DFT results

We ran r²SCAN on a Zn atom (neighbours O at 1.90, 1.93, 1.98 and 2.03 Å; nearest metal Ga at 2.99 Å; 2.45 Å from the defect) at interstitial H (charge +1; as a hydroxyl; nearest metals Ga at 2.3 Å, Zn at 2.5 Å, Zn at 2.5 Å, In at 2.6 Å and Zn at 2.7 Å) in InGaZnO$_4$ in the amorphous state (remark: such values missed their lab check; a learned potential made the glass) and found that its ⁶⁷Zn quadrupolar coupling constant C_Q is 20.7 MHz and its EFG asymmetry parameter η is 0.34.